Calculated properties

insertion TiF4(g) + SiF2(g) → Ti(SiF3)F3(g); r²SCAN-D4 on a saddle from the learned potential OrbMol-v2 (remark: not checked against measurements; DFT didn't confirm this saddle); E_el(TS) − ΣE_el(isolated reactants) for the singlet path -4.9 kJ/mol
(101) face of α-cristobalite (SiO2) bearing 4.9 single silanols (≡Si–OH) per square nanometre, reaction O-H* + GeMe4 → O-GeMe3* + CH4 (first ligand exchange), lateral cell size 1.63 nm²; transition-state theory on RPBE//r²SCAN+rVV10 (remark: r2SCAN+rVV10 missed its lab check on barriers); log10(r/s⁻¹) per free site from the gas at 1 Torr and 100 °C -27.0; log10(r/s⁻¹) per free site from the gas at 1 Torr and 200 °C -21.1; log10(r/s⁻¹) per free site from the gas at 1 Torr and 300 °C -17.2; log10(r/s⁻¹) per free site from the gas at 1 Torr and 400 °C -14.4
SiBr3I/MoSi2(10-11) (hexagonal phase, Si termination); r²SCAN+rVV10//rev-vdW-DF2 (remark: the same calculation in rev-vdW-DF2 missed its lab check); adsorption energy E_ads (negative = bound) -0.62 eV; reaction energy of formation from gaseous HBr, SiH4, HI and H2 -3.65 eV
amorphous InGaZnO4, O atom (bonded to 2 In and 1 Ga; 3.97 Å from the defect) at interstitial H (charge +1; as a hydroxyl; nearest metals In at 2.5 Å, In at 2.7 Å, Ga at 2.7 Å, Ga at 2.9 Å and In at 3.1 Å); HSE06 on r²SCAN geometries (remark: such values missed their lab check; a learned potential made the glass); ¹⁷O quadrupole coupling C_Q (eQV_zz/h) 5.55 MHz